r2SCAN, from the Fermi surface run on Ti4NbIn3 (space group I4/mmm) finished: average plasma frequency ω_p = 1.96 eV
r2SCAN, from the Fermi surface run on orthorhombic Au₅CdAl₂ (space group Immm, No. 71) finished: average plasma frequency ω_p = 6.78 eV